First-principles data

1. Si on C's site near the interface of SiO2 on the polar faces of 4H-SiC (model 3), 3.0 Å into the 4H-SiC from interface 2, the C face, (000-1), of 4H-SiC against SiO2, at a site bonded to 4 Si: DFT-HSE06 (remark: one site in one model; one charge is only metastable; this method missed its lab check) fixed-geometry +2 → +1 level above the valence-band edge of 4H-SiC 0.19 eV, Franck-Condon relaxation energy in charge state +1 after the vertical transition from +2 0.41 eV, mass-weighted displacement ΔQ between charge states +2 and +1 1.0 amu^½ Å